GLLB-SC gives Ge4S2SeTe (Pm) (+2% biaxial strain parallel to (001)) a me* of 0.28 m₀.
MS2 gives CuSn3O4 (P4mm) an electronic density of states near the Fermi level (within about 0.2 eV) of 0.194 states/eV per atom.
r2SCAN predicts that AuAg2Cu2In7 (P2) has a d_min(Au–first shell) of 2.822 angstrom and a largest Au–ligand distance in the first coordination shell of 3.645 angstrom.
RPBE predicts that CoAl (R-3m) has an electronic density of states near the Fermi level (within about 0.2 eV) of 0.892 states/eV per atom, a mean carrier speed at the Fermi energy of 3.287 10⁵ m/s, a spin polarization near EF of -48.17 %, a largest on-site spin moment of 0.808 μ_B and a total energy with respect to the CsCl structure type of 342.6 meV/atom.
LDA gives a two-dimensional (2D) nanosheet of MoTe2 an electron affinity (EA) of 3.9 eV.
PBE predicts that InP (P63/mmc) has an electronic density of states near the Fermi level (within about 0.2 eV) of 0.366 states/eV per atom, a mean carrier speed at the Fermi energy of 6.510 10⁵ m/s and an E − EWZ of 298.9 meV/atom.
PBE predicts that AlGa2As3 (Imm2) has an enthalpy of formation of -0.4 eV/atom.
PBEsol gives α-NaOH (Cmcm) (+4.5% biaxial strain parallel to (001)) a me* of 0.48 m₀.